Computed values

Calculations on a surface Mo atom (bonded to 10 Mo, and to Si of the adsorbate; 0.1 Å below the adsorbate-free surface's top heavy atom) beside reacted Si2Cl6 (split into 2 × ClSi (on Mo) and 4 × Cl (on Mo)) on adsorbate-free Mo(110) (at a coverage of 0.89/nm²) with r²SCAN ΔSCF on r²SCAN+rVV10 geometries (remark: its lab check passed, but had no case like this; other products may be lower) yield a binding energy of the Mo 3d5/2 photoemission line (zero at the Fermi level, calibrated using one measured line) of 227.59 eV, a Mo 3d5/2 binding energy shift relative to the substrate peak of -0.31 eV, an initial-state term of ΔE<sub>B</sub>(Mo 3d5/2) relative to the substrate line of -0.28 eV and a screening component of the substrate-referenced molybdenum 3d5/2 binding-energy shift of -0.03 eV.